DFT results

| Crystal | Symmetry | Theory | Result |
|---|---|---|---|
| C₃H₈N₁₀O | P-1 | r2SCAN+rVV10 | hole effective mass m_h* at 13° to the [011] axis 3.2 m0; hole effective mass m_h* at 25° to the [11−1] axis 5.0 m0; hole eff. mass (13° from bc-plane normal) 11 m0 |
| RbMgVCl6 | C2 | r2SCAN+U+rVV10 | m*_h,b 8.1 m0; hole effective mass m_h* at 24° to the [10−1] axis 23 m0; hole effective mass m_h* at 16° to the [101] axis 42 m0 |
| AsO₂ | C2/c | r²SCAN | hole effective mass m_h* at 22° to the [10−1] axis 1.4 m0; m*_h,b 2.4 m0; hole effective mass m_h* at 21° to the [101] axis 3.4 m0 |
| FeTe₃O₇Br | P2₁/c | r2SCAN+U | hole effective mass along c 1.0 m0; m*_h,b 2.7 m0; effective hole mass m_h along the reciprocal axis a* 37 m0 |
| BaSrNH | R3m | r²SCAN | effective hole mass parallel to the ab plane 4.5 m0; hole effective mass along c 5.9 m0 |
| Sr(PF6)Cl | R3m | r²SCAN | effective hole mass parallel to the ab plane 36 m0; hole effective mass along c 32 m0 |
| Tl₂SmTbS₄ | P2/m | r2SCAN+rVV10 | out-of-plane hole effective mass (⊥ ab) 0.21 m0; m*_h,b 0.55 m0; m_h* along a 0.55 m0 |
| AlTe | P63/mmc | r2SCAN+rVV10 | effective hole mass parallel to the ab plane 1.5 m0; hole effective mass along c 0.17 m0 |
| Li₂Be₂O₃ | C2/c | r²SCAN | effective mass of holes at 2° to the ab-plane normal 1.9 m0; m*_h,b 6.8 m0; hole eff. mass (2° from a) 8.8 m0 |
| Ba₂OSe | P4/nmm | r2SCAN+rVV10 | effective hole mass parallel to the ab plane 7.1 m0; hole effective mass along c 0.48 m0 |
| BeSO4 | I-4 | r²SCAN | effective hole mass parallel to the ab plane 9.6 m0; hole effective mass along c 8.8 m0 |
| LuSI | Pmmn | r2SCAN+rVV10 | m_h* along a 0.30 m0; hole effective mass along c 1.2 m0; m*_h,b 1.2 m0 |
| AgTe2F11 | Ima2 | r²SCAN | m_h* along a 2.7 m0; m*_h,b 3.6 m0; hole effective mass along c 4.9 m0 |
| rhombohedral BiFeO₃ | - | r2SCAN+U | effective hole mass parallel to the ab plane 1.4 m0; hole effective mass along c 3.4 m0 |
| FrI₂F | P4/mmm | r2SCAN+rVV10 | effective hole mass parallel to the ab plane 1.2 m0; hole effective mass along c 2.0 m0 |
| barite-type CaSO4 | Pnma | r²SCAN | m*_h,b 2.3 m0; hole effective mass along c 11 m0; m_h* along a 20 m0 |
| Tl2ScPuS4 | P2/m | r2SCAN+rVV10 | hole eff. mass (2° from a) 11 m0; m*_h,b 23 m0 |
| Mg₃FeO₄ | Fmmm | r2SCAN+U | hole effective mass along c 4.2 m0; m*_h,b 7.0 m0; m_h* along a 16 m0 |
| RbInSnBr₆ | P312 | r2SCAN+rVV10 | effective hole mass parallel to the ab plane 7.5 m0; hole effective mass along c 5.3 m0 |
| ZrGeTe₃ | Pnma | r2SCAN+rVV10 | m*_h,b 0.46 m0; m_h* along a 0.97 m0; hole effective mass along c 1.2 m0 |
| Cs₃HI₂ | P-3m1 | r2SCAN+rVV10 | effective hole mass parallel to the ab plane 14 m0 |
| MnH2C6O4S | C2/c | r2SCAN+rVV10 | effective mass of holes at 16° to the ab-plane normal 17 m0 |
| LiSrSb | Pnma | r2SCAN+rVV10 | m_h* along a 0.18 m0; hole effective mass along c 0.55 m0; m*_h,b 0.80 m0 |
| K₂Cu₃Ge₅O₁₄ | P-1 | r²SCAN | hole eff. mass (2° from a) 16 m0 |
| Ruddlesden-Popper Sr₃Fe₂O₆ | - | r2SCAN+U | effective hole mass parallel to the ab plane 0.85 m0 |
| K₂ReOCl₅ | Pnma | r2SCAN+rVV10 | m*_h,b 2.8 m0; m_h* along a 30 m0 |
| Rb3Ac3HfO8 | R-3m | r²SCAN | effective hole mass parallel to the ab plane 0.97 m0; hole effective mass along c 4.5 m0 |
| C₆H₆CuN₅ | Pmmn | r2SCAN+rVV10 | m_h* along a 1.7 m0; hole effective mass along c 8.6 m0; m*_h,b 33 m0 |
| K₄OsO₄ | C2/m | r²SCAN | hole effective mass m_h* at 23° to the [101] axis 31 m0; m*_h,b 34 m0; effective mass of holes in the [10−1] direction 44 m0 |
| Ag2HgSeCl2 | Cmc21 | r2SCAN+rVV10 | m*_h,b 1.3 m0; hole effective mass along c 4.7 m0; m_h* along a 11 m0 |
| CaRhF₆ | R-3 | r²SCAN | effective hole mass parallel to the ab plane 11 m0; hole effective mass along c 14 m0 |
| HgCdGe₂O₆ | C2/c | r²SCAN | effective mass of holes at 6° to the ab-plane normal 2.3 m0; hole eff. mass (6° from a) 5.3 m0; m*_h,b 6.3 m0 |